- ReSSe, free-standing 2D crystal: r²SCAN (remark: doubtful: the run may have ended in a false, metastable or unconverged electronic or spin state) work function 4.23 eV
- ZnSiN₂ (No. 156), +1% strain applied along the [0001] axis: PET-MAD-S 1.6 (machine-learned potential) volume 10.5 Å³ per atom
- VZrMo₂Se₈ (No. 164): PBE+rVV10L density of states within about 0.4 eV of the Fermi level 0.563 states/eV per atom, spin polarisation near the Fermi level 24.02 %, largest spin moment on one atom 1.279 μB
- ordered Sn₀.₁₂₅Si₀.₃₇₅Ge₀.₅ (No. 9): SCAN (remark: doubtful: it includes the strain energy of another functional's geometry) energy relative to the Cm order with 42% unlike pairs -5.203 meV/atom